Crystal  Case  Theory  Remark  Result
fluorine-functionalized amorphous HfO2 at a coverage of 6.7 F/nm²  reaction HfCl4 → HfCl3* + Cl*, 1.19 nm² slab cell, gas phase at 10 Pa  transition-state theory on optB88-vdW//r2SCAN+rVV10  r2SCAN+rVV10 missed its lab check on sticking probabilities; a lower path may exist; an unconfirmed saddle; includes a rearrangement of the surface; one patch of a glass that a learned potential made; the saddle may be that of another motion; the slab has a lower form; with estimated vibrations  Arrhenius activation energy of the reaction from the adsorbed state (250 °C) 0.47 eV; log10 of the rate constant of the reaction from the adsorbed state in s⁻¹ (250 °C) 8.2; log10 of the forward rate per site in s⁻¹, ignoring the reverse reaction (250 °C) 4.1
dried amorphous SiO2, with strained, exposed Si and 1.4 free OH per nm²  reaction Ru(EtCp)2 → RuC14H17* + H* (Ru(EtCp)2 = bis(ethylcyclopentadienyl)ruthenium) at a full inhibitor layer of butanethiol (bound by BuSH → C4H9S* + H*; 0.7 per nm²), 1.45 nm² cell, gas at 10 Pa  transition-state theory on HSE06-D3(BJ)//r2SCAN+rVV10  not checked against measurements; from a constrained structure, not a true saddle; one patch of a glass that a learned potential made; the slab has a lower form; with estimated vibrations  Arrhenius activation energy of the reaction from the adsorbed state (250 °C) 2.04 eV; log10 of the rate constant of the reaction from the adsorbed state in s⁻¹ (250 °C) -8.5; log10 of the reverse rate constant in s⁻¹ (250 °C) 2.1; log10 of the forward rate per site in s⁻¹, ignoring the reverse reaction (250 °C) -14.2